Computed values

r2SCANh predicts that a neutral Te-on-Au antisite in K5AuO2Te (space group P4/mmm) (36-atom cell) has a calculated widest gap in the density of states around E_F of 2.041 eV, a calculated E_gap (HOMO-LUMO) of 0.000 eV, a total spin magnetic moment of the cell of 1 μ_B and a maximum local spin moment of 0.249 μ_B.
HSE06 predicts that MnSrTeO6 (space group P312, No. 149) has a volume per atom of 13 A^3/atom.
HSE06 predicts that AuCuBa2O4 (space group P4/mmm, No. 123) has a mean density of states in a window of roughly ±0.4 eV centred on E_F of 0.294 states/eV per atom and a maximum local spin moment of 0.581 μ_B.
HSE06 predicts that the neutral Sc vacancy (V_{Sc}) in ScMg2Ge (space group P4/mmm, No. 123) (32-atom cell) has a mean density of states in a window of roughly ±0.4 eV centred on E_F of 0.252 states/eV per atom.